harmonic transition-state theory on RPBE//rev-vdW-DF2 predicts that the reaction CH3CCH2N(CH3)CH3* → N(CH3)2* + CH3CCH2* on Al-terminated Ni2Al3(10-11) has a base-10 logarithm of the forward reaction rate constant in s⁻¹ at 200 °C of 8.4, a base-10 logarithm of the forward reaction rate constant in s⁻¹ at 300 °C of 9.6, a base-10 logarithm of the forward reaction rate constant in s⁻¹ at 400 °C of 10.4 and a log10 of the reverse rate constant in s⁻¹ at 300 °C, per site at unit coverages of 1.9. ωB97M-V/SMD//B3LYP-D4 with no outer waters predicts that the reaction [Ce(H2O)8]³⁺ + C7H5O2⁻ ⇌ [Ce(C7H5O2)(H2O)7]²⁺ + H2O in aqueous solution (ligand, in any protonation state: benzoate) (remark: this method missed its lab check; the method's mean absolute error on like measurements is 9.3 log units) has a log₁₀ K_bind (25 °C) of 6.8 and a standard free energy of reaction (ΔG°_r, 25 °C) of -39.0 kJ/mol.